Simulation summary

Q: What does r²SCAN give for La$_4$Pb$_2$O (space group I4/mmm, No. 139) (remark: doubtful: the average over energy may be far from the value at the Fermi level itself, and can even change the other way)?
A: The N(E) within ~0.2 eV of E$_F$ is 1.174 states/eV per atom.